Calculated properties

clean GaN(0001) surface with gallium adatoms in a (2×2) arrangement, reaction AsH3(g) → AsH2* + H* (dissociative adsorption; AsH2 goes to the Ga rest atom and H to the Ga adatom) at an adatom and the nearest rest atom (bare Ga and bare Ga), surface supercell of 1.05 nm² by r2SCAN+rVV10 => Bader charge of the reacting As atom at the transition state 0.34 e, Bader charge of the reacting H atom at the transition state -0.11 e
ligand-exchange pathway from PtHCl(CO)2 + AlH3 to PtH2(CO)2 + AlH2Cl in the gas phase by ωB97M-V//ωB97X-D3(BJ) (remark: not checked against measurements) => reaction enthalpy at 298 K -121.4 kJ/mol, Gibbs energy of reaction at 100 °C and 1 bar -125.8 kJ/mol, Gibbs energy of reaction at 200 °C and 1 bar -127.4 kJ/mol, Gibbs energy of reaction at 300 °C and 1 bar -129.0 kJ/mol, Gibbs energy of reaction at 400 °C and 1 bar -130.6 kJ/mol
amorphous La2Si2O7 with one added Ni atom, average of the lowest-energy sites of the cells by PBEsol on r2SCAN geometries (remark: not checked against measurements; a learned potential made the glass; an electronic state is unsure) => transition level above valence band (+3/+2) 0.46 eV, transition level above valence band (+2/+1) 1.70 eV
solid Mn(C7H11)(PMe3)(CO)2 (C7H11 has SMILES C=C(C)[CH-]C(=C)C), molecular solid crystallizing in Pnma with 4 formula units in the primitive cell by rev-vdW-DF2 (remark: this method missed its lab check on differences between like compounds; this functional's sublimation energies depend on the pseudopotentials) => static sublimation energy (no vibrations) 112.7 kJ/mol, sublimation enthalpy at 298 K 106.5 kJ/mol, energy to separate the crystal into unrelaxed molecules 115.5 kJ/mol, energy change of a free molecule on relaxing from its shape in the crystal -2.8 kJ/mol
gas-phase protolysis Ni(acac)2 + CH3CH(CH3)OH → Ni(CH3CH(CH3)O)(acac) + Hacac, Hacac: acetylacetone (enol), acac: acetylacetonate by collision-limit rate theory on ωB97M-V//ωB97X-D3(BJ) (remark: this method missed its lab check on rates; no saddle was found, and the real rate may be far lower; a ground state's spin is unsure) => log10 of an upper bound on the rate constant in cm³ molecule⁻¹ s⁻¹ (100 °C, high-pressure limit) -23.5, log10 of an upper bound on the rate constant in cm³ molecule⁻¹ s⁻¹ (200 °C, high-pressure limit) -20.4, log10 of an upper bound on the rate constant in cm³ molecule⁻¹ s⁻¹ (300 °C, high-pressure limit) -18.4, log10 of an upper bound on the rate constant in cm³ molecule⁻¹ s⁻¹ (400 °C, high-pressure limit) -17.0
reaction 2 Ni(iPr-dad)2(g) + 6 Al(CH3)3(g) → Ni2Al3(s) + 3 AlH(CH3)2(g) + 12 CH3CCH(g) + 8 HCN(g) + 41/2 H2(g), iPr-dad: 1,4-diisopropyl-1,4-diazabutadiene by RPBE//rev-vdW-DF2 (remark: this method missed its lab check, putting depositions too far uphill) => electronic reaction energy 36.06 eV, reaction free energy with each gas at 1 bar (200 °C) 6.15 eV, reaction free energy with each gas at 1 bar (300 °C) 1.11 eV, reaction free energy with each gas at 1 bar (400 °C) -3.97 eV
gaseous ZnFI, name: fluoroiodozinc by binary-encounter-Bethe (BEB) theory on G0W0 levels//ωB97X-D3(BJ) (remark: not checked against measurements) => electron-impact ionization rate coefficient (Maxwellian electrons, kT = 2 eV) 2.6e-16 m³/s, electron-impact ionization rate coefficient (Maxwellian electrons, kT = 3 eV) 2.2e-15 m³/s, electron-impact ionization rate coefficient (Maxwellian electrons, kT = 5 eV) 1.4e-14 m³/s, electron-impact ionization rate coefficient (Maxwellian electrons, kT = 10 eV) 6.6e-14 m³/s
antipolar orthorhombic (Pbca) Hf0.5Zr0.5O2 doped with 6.25 cat.% Ba, charge-compensated by oxygen vacancies on 3.12% of the O sites, +2% biaxial strain relative to the polar phase's (111) plane, lowest-energy orientation for this phase, one Hf15Zr15Ba2O62 SQS cell by HSE06 on r2SCAN+rVV10 geometries (remark: not checked against measurements; the polar phase is strongly distorted) => highest filled level relative to the polar Pca21 film's (aligned at the anions) -0.21 eV, lowest empty level relative to the polar Pca21 film's (aligned at the anions) -0.04 eV
AlN (P63mc), cleavage through a sheet of interstitial Fe in the (10-10) plane, wurtzite structure, 1.62 Fe per nm² or 1 per 4 primitive cells of the plane, neutral cell, cut between atomic planes 1.79 Å apart, with Al and N outermost on both sides, with Fe in the crystal before cleaving by r2SCAN => Bader charge of Fe -0.22 e, shortest Fe-N distance 2.027 Å, magnetic moment of Fe 1.82 μB, expansion normal to the sheet 0.10 Å
the gas-phase ligand exchange WH3(O)Cl + SiH4 → WH4(O) + SiH3Cl by ωB97X-D3(BJ) => activation entropy at 298 K and 1 bar (from separated reactants, singlet path) -149.6 J/(mol K), zero-point contribution to the activation enthalpy (from separated reactants, singlet path) 9.0 kJ/mol
reaction Ru(cod)(CO)3* + O* → Ru(CO)3* + cyclo[CH(O)CH2CH2CHCHCH2CH2CH]* on Ru(0001) precovered with 7.5 O per nm², 1.59 nm² cell, cod: 1,5-cyclooctadiene by rev-vdW-DF2 (remark: this method missed its lab check on clean surfaces' barriers; the barrier may be far too high, as the path may not begin at the reactant's lowest pose; the path's real top is probably higher; only an estimate, as no saddle converged; the clean surface's cell may differ in width; the clean surface's value is doubtful) => energy of the transition state less that on the clean surface, both relative to the gas 1.84 eV
amorphous SiO2 with 4.1 OH per nm², gain peak (mostly the antisymmetric C-H stretch of CH3 bonded to O) in the infrared difference spectrum (after less before, reacting groups only, field normal to the surface, 20 cm-1 line width) of the step O-H* + O-Hf(OMe)3* → (O)2Hf(OMe)2* + MeOH (earlier: Hf(OMe)4 monomer binds at O-H and loses OMe as MeOH), 1.5 nm² cell by r2SCAN+rVV10 (remark: such values missed their lab check in r2SCAN+rVV10; one small patch, and a learned potential made the glass; the product may have lower forms) => harmonic wavenumber 3076 cm-1
amorphous Ta75Si25 with one added Bi atom, relaxation started from the biggest holes in the network, averaged over sites by PBEsol on r2SCAN geometries (remark: the same calculation in r2SCAN missed its lab check; a learned potential made the glass; some hops end in hardly any well; single hops understate the barrier to diffusion) => barrier of the easiest single hop 2.15 eV, solution energy at the easiest hop's saddle (against bulk Bi) 4.80 eV
Zn impurity at the Ru(0001)/Ti(0001) CSL interface, substitution at the Ru site under greatest compression, one solute per 1.01 nm², 16:13 surface-cell ratio, relative rotation 13.9°, Ti under 2.2% and 2.2% strain by r2SCAN (remark: not checked against measurements; an idealized interface, with no sites tried inside the Ti) => segregation energy from a substitutional site in bulk Ru (negative if bound) -0.24 eV
silver at the coincidence-lattice interface between Ru(0001) and the N-terminated (0001) face of WC-type TaN, most open Ru site, solute density 1/1.01 nm⁻², coincidence cell 16:13, twist 13.9°, ε(TaN) = 2.2%, 2.2% by r2SCAN (remark: not checked against measurements; an idealized interface, with no sites tried inside the TaN) => segregation energy from a substitutional site in bulk Ru (negative if bound) -0.10 eV
HBr adsorbate on bixbyite In2O3(111) bearing 10.1 F per nm² from fluorination, coverage 0.56 per nm², reacted: split into Br (on In) and H (on F), 1 Br-H bond opened by RPBE-D3//r2SCAN+rVV10 (remark: not checked against measurements; one of several forms of this termination; other products may be lower) => reactive adsorption energy from the gas (negative if exothermic) -1.43 eV
gas-phase ligand exchange MoO2I2 + Al(N(CH3)2)3 → MoO2(N(CH3)2)I + Al(N(CH3)2)2I by transition-state theory with Eckart tunneling on ωB97M-V//ωB97X-D3(BJ) (remark: not checked against measurements; overstated, as the saddle lies below the reactants; the pair may be trapped as a complex) => log10 of the rate constant in cm³ molecule⁻¹ s⁻¹ (100 °C, high-pressure limit) -10.8, log10 of the rate constant in cm³ molecule⁻¹ s⁻¹ (200 °C, high-pressure limit) -12.1, log10 of the rate constant in cm³ molecule⁻¹ s⁻¹ (300 °C, high-pressure limit) -12.9, log10 of the rate constant in cm³ molecule⁻¹ s⁻¹ (400 °C, high-pressure limit) -13.4
W (tungsten) (Pm-3n, #223), vacancy-mediated gallium diffusion, on the W sublattice, in a pair with one W vacancy by PBEsol on r2SCAN geometries (remark: not checked against measurements) => migration barrier (in all three dimensions) 2.86 eV, top of the highest hop in which the guest moves (above the lowest guest-vacancy pair) 1.99 eV, solute-vacancy binding energy (positive if they attract) 0.27 eV
two-layer stack of CdI2-type ZnBr2 atop PtSe2 in antiparallel AbC AcB order, registry given bottom first, anions in caps, strained to a shared lattice constant a by r2SCAN+rVV10 (remark: not checked against measurements) => interlayer spacing between the facing atomic planes 3.244 Å, electrostatic potential step (vacuum above minus below) 213.8 mV, interlayer shear mode of rigid layers 13.0 cm-1, interlayer breathing mode of rigid layers 25.1 cm-1, electron transfer from the lower layer to the upper -5.67 ×10¹² cm⁻²
bare Ir(111), band of the rock of CH3 bonded to Si (the 3rd highest in wavenumber of 3 such; one mode per cell) at the reacting site before the step Cl* + SiMe3* → SiMe3Cl (earlier: SiMe3Cl dissociates at its bond to Cl), 1.0 nm² cell by PBEsol (remark: not checked against measurements) => infrared intensity (per cell, field normal to the surface) 0.0 km/mol
interstitial H near the GeO2/Ge(001) interface, host a-GeO2, depth from interface 2: 0.3 Å, bonded neighbors: 1 O at q = +1, 1 Ge at q = -1 by r2SCAN (remark: one site in one model; shallow levels aren't counted) => stable charge across the gap of Ge 1 e
dissociation of adsorbed AlI3 into adsorbed AlI2 and I on Al/Sc-terminated Al3Sc(111) with 7.7 preadsorbed Br atoms per nm², A = 1.16 nm² by optB88-vdW//rev-vdW-DF2 (remark: the same calculation in rev-vdW-DF2 missed its lab check on clean surfaces' barriers; it binds differently on the clean surface) => energy of the transition state less that on the clean surface, both relative to the gas 3.02 eV
MoP (P-6m2), Y migration by the vacancy mechanism, on Mo's site, paired with a vacancy of Mo by r2SCAN (remark: a structure wasn't relaxed in its final electronic state) => Bader charge of Y (at the transition state) 1.59 e, magnetic moment of Y (at the transition state) 0.01 μB, relaxation volume (at the transition state) 16.8 Å³, shortest Y-P distance (at the transition state) 2.61 Å, shortest Y-Mo distance (at the transition state) 3.18 Å
H transfer from adsorbed SiH2I2 to the surface, leaving adsorbed SiHI2, on Si-terminated C54-TiSi2(111) already bearing 10.3 CH3 per square nanometer, A = 1.36 nm² by harmonic transition-state theory on optB88-vdW//rev-vdW-DF2 (remark: the same calculation in rev-vdW-DF2 missed its lab check on clean surfaces' barriers; the layer has a lower arrangement that the search missed; the surface itself rearranges; counts from the reactant's rearranged layer; may include a further rebuilding of the surface; the barrier may be too low, as DFT didn't follow the whole path) => log10 of the reaction probability per collision from the gas (300 °C, if the layer doesn't block it) -12.3
ordered Hf0.5Zr0.5O2 (Pc, #7), substitutional manganese impurity at the hafnium site, polar orthorhombic phase, Hf and Zr in alternate (001) planes, charge 0, spin 3/2, about C1 symmetry, nucleus: Zr with 7 O at 2.03 to 2.31 Å, 3.38 Å from the atom with the most spin by HSE06 => net spin on the atom (in its Voronoi cell) 0.003 electrons, net s spin on the atom (in its PAW sphere) 0.001 electrons, net d spin on the atom (in its PAW sphere) 0.001 electrons
In-Zn-O in the amorphous phase (In:Zn at. ratio 1:2), Zn atom (neighbours O at 1.85, 1.87 and 2.02 Å; nearest metal Zn at 2.75 Å; 2.18 Å from the defect) at an O vacancy (charge +2; the missing O was bonded to 3 Zn; nearest metals Zn at 2.1 Å, Zn at 2.2 Å, Zn at 2.8 Å, Zn at 2.8 Å and Zn at 3.2 Å) by HSE06 ΔSCF on r2SCAN geometries (remark: not checked against measurements; a learned potential made the glass; without the cell's charged background, about 0.2 eV higher per unit of positive charge) => core-level Zn 2p binding-energy shift (relative to its element's mean in the defect-free film) 1.41 eV
non-crystalline In–Ga–Zn oxide with [In]:[Ga]:[Zn] = 5:1:3, O atom (of a hydroxyl; neighbours In at 2.24 Å (which has 5 O), In at 2.25 Å (6 O), In at 2.26 Å (5 O); H at 1.023 Å; 1.02 Å from the defect) at an O vacancy holding two H (charge +2; as one H on metal and a hydroxyl; the missing O was bonded to 2 In and 2 Zn; nearest metals In at 1.9 Å, Zn at 2.1 Å, Zn at 2.2 Å, In at 2.6 Å and Zn at 3.7 Å) by r2SCAN (remark: not checked against measurements; a learned potential made the glass; without the cell's charged background, about 0.2 eV higher per unit of positive charge; with the core hole its sign may differ) => initial-state O 1s binding-energy shift (relative to its element's mean in the defect-free film) 0.66 eV, initial-state O 1s binding-energy shift (relative to the same atom without the defect) 1.19 eV
rock-salt magnesium oxide, boron-boron pair (B_Mg–B_Mg), q = +2, point group Ci by r2SCAN => mean distance from B to 3 O neighbours (for the other of the defect's two B) 1.404 Å, mean distance from B to 3 O neighbours (for one of the defect's two B) 1.404 Å, net spin moment 0 μB
4H-SiC (P63mc), Cl on C's site next to vanadium (V, which isn't a vacancy) on Si's site, in its lowest form at each charge by HSE06 (remark: not checked against measurements) => transition level above the valence band top at a hydrostatic volume change of -1.5% (+3/+2) 0.712 eV, transition level above the valence band top at a hydrostatic volume change of +1.5% (+3/+2) 0.661 eV, transition level above the valence band top at -2% biaxial strain in the (001) plane (+3/+2) 0.655 eV, transition level above the valence band top at +2% biaxial strain in the (001) plane (+3/+2) 0.532 eV, transition level above the valence band top at -1% strain under uniaxial stress along [100] in the most favourable orientation (+3/+2) 0.633 eV, transition level above the valence band top at +1% strain under uniaxial stress along [100] in the most favourable orientation (+3/+2) 0.640 eV
Ga-Zn-O in the amorphous phase (Ga:Zn at. ratio 2:1), O atom (bonded to 1 Ga and 2 Zn; to 1 Ga and 3 Zn without the defect; 3.00 Å from the defect) at an O vacancy with one H 2.5 Å away (charge -1; as H on metal; the missing O was bonded to 2 Ga and 2 Zn; the metals nearest to the vacant site are Zn at 1.6 Å, Ga at 2.1 Å, Ga at 2.2 Å, Zn at 2.4 Å and Ga at 3.6 Å) by r2SCAN (remark: not checked against measurements; a learned potential made the glass; metals trap two of the electrons; without the cell's charged background, about 0.2 eV higher per unit of positive charge; with the core hole its sign may differ) => initial-state O 1s binding-energy shift (relative to its element's mean in the defect-free film) -0.46 eV, initial-state O 1s binding-energy shift (relative to the same atom without the defect) -0.28 eV
clean cobalt (0001) surface, reaction WF6 → WF5* + F* (dissociative adsorption), surface supercell of 0.84 nm² by r2SCAN+rVV10 (remark: this method missed its lab check on barriers; a higher saddle may lie on the way; the saddle covers only a later part of the step) => activation barrier (from the start of the path) 0.10 eV, transition-state energy (relative to the separated reactants) -0.73 eV, overall barrier (largest rise from any state to a later one) 0.10 eV
non-crystalline In–Ga–Zn oxide with [In]:[Ga]:[Zn] = 2:1:1, O atom (bonded to 1 In, 1 Ga and 1 Zn; to 1 In, 2 Ga and 1 Zn without the defect; 2.32 Å from the defect) at an O vacancy with one H 2.2 Å away (charge -1; as H on metal; the missing O was bonded to 1 In and 2 Ga; the metals nearest to the vacant site are Ga at 1.0 Å, Ga at 1.8 Å, In at 2.7 Å, In at 3.0 Å and Zn at 3.4 Å) by r2SCAN (remark: not checked against measurements; a learned potential made the glass; metals trap two of the electrons, and in HSE06 such forms are almost never as stable as charge +1; without the cell's charged background, about 0.2 eV higher per unit of positive charge; with the core hole its sign may differ) => initial-state O 1s binding-energy shift (relative to its element's mean in the defect-free film) 0.23 eV, initial-state O 1s binding-energy shift (relative to the same atom without the defect) 0.08 eV